formula & method & Te-O distance to the leaving ligand in the reactant [Å] & total Wiberg-Mayer bond order to the leaving ligand & relaxed force constant of the bond that breaks [N/m] & Bader charge on the leaving ligand in the reactant [e] & electronic dissociation energy to unrelaxed fragments [kJ/mol] \\
\hline
gas-phase reaction Te(OMe)2 → Te(OMe) + OMe & PBE0-D3(BJ) & 1.944 & 0.82 & 327 & -0.56 & 250 \\
gas-phase reaction Te(OH) → Te + OH & PBE0-D3(BJ) & 1.952 & 0.99 & 350 & -0.52 & 281 \\